First-principles data

1. 4H-SiC (P63mc), Be on Si's site next to interstitial O, 4H polytype, charge -1, spin 1/2, on the quasi-cubic site of Si, about Cs symmetry, nucleus: C with 1 O at 1.36 Å and 2 Si at 1.81 Å, with the most spin: hybrid DFT (HSE06) ¹³C Fermi contact term a 76.3 MHz, b(¹³C) (where A∥ = a + 2b) 67.7 MHz, site spin magnetisation (Voronoi-cell integration) 0.679 electrons, PAW-sphere s spin population of the atom 0.023 electrons, p contribution to the site's PAW-sphere spin magnetisation 0.361 electrons
2. C (Fd-3m), Mg on C's site next to Sn on C's site, charge +2, spin 1, about C3v symmetry, nucleus: C with 3 C at 1.50 to 1.51 Å and 1 Sn at 2.01 Å, with the most spin, mean of 3 alike: r²SCAN on HSE06 geometries (remark: probably depends on the cell's size; in a test radical the isotropic part was over 25% off the all-electron value) ¹³C Fermi contact term a 21.4 MHz, b(¹³C) (where A∥ = a + 2b) 12.3 MHz